We ran r²SCAN+rVV10 on a gain peak (mostly the bend of NH bonded to Hf and Si) in the infrared difference spectrum (after less before, reacting groups only, field normal to the surface, 20 cm-1 line width) of the step N-H* + N-HfCl3* → (N)2HfCl2* + HCl (earlier: HfCl4 binds at N-H and loses Cl as HCl) on β-Si$_{3}$N$_{4}$(0001) with surface densities of 6.0 nm⁻² for NH$_{2}$ and 6.0 nm⁻² for NH (cell covering 1.5 square nanometres) (remark: not checked against measurements; the product may have lower forms) and found that its IR intensity gained per cell (single-line equivalent at equal height) is 14 km/mol.

We ran RPBE//rev-vdW-DF2 on the reaction CuI* + Al* → AlI* + Cu* on Al-terminated θ-CuAl2(001) precovered with 15.7 Al per nm² (1.46 nm² of surface per periodic cell) (remark: the surface itself rearranges; an adsorbed state may be short-lived; the barrier may be too low, as DFT didn't follow the whole path; DFT didn't follow the whole path) and found that its E$_{a}$,rev (from separately adsorbed products) is 0.72 eV.

We ran r²SCAN on polar orthorhombic (Pca21) HfO2 with La on 6.25% of the cation sites and compensating vacancies on 1.56% of the O sites ((001) film at -2% biaxial strain, one quasi-random Hf30La2O63 cell, uniform polarization reversal with the polar and spacer layers swapping roles) (remark: not checked against measurements) and found that its ferroelectric switching barrier is 80.9 meV per formula unit, its energy difference between the reversed and initial states at fixed dopant positions is 40.3 meV per formula unit and its spontaneous polarisation along c, taken as half the switched charge is 53.2 μC/cm².

When the product complex of the gas-phase silylation Ta((CH3)3CN)(N(CH3)2)3 + SiH2Cl2 → Ta((CH3)3CN)(N(CH3)2)2(SiHCl2) + HN(CH3)2 (singlet) is calculated with ωB97X-D3(BJ), the H-N bond distance (bond that forms during the reaction) is 1.02 Å and the MBO of the H–N bond that forms in the reaction is 0.93.